SrCoZn [Imma]
functional: DFT-r2SCAN
optical absorption per unit volume of a small spherical particle in water between 400 and 700 nm: 19 μm²/μm³
optical absorption per unit volume of a small spherical particle in water between 700 and 1350 nm: 6.4 μm²/μm³

Sr$_2$NpN$_3$ (strontium neptunium nitride) [Cmc2$_1$]
functional: r2SCAN shifted to the HSE06 gap
calculated absorption edge offset above E$_g$: 0.00 eV
direct absorption onset at α = 10 μm⁻¹: 2.06 eV
direct absorption coefficient at 589 nm: 13 per μm
photovoltaic efficiency limit of a 0.5 μm film from direct optical transitions: 21.9 %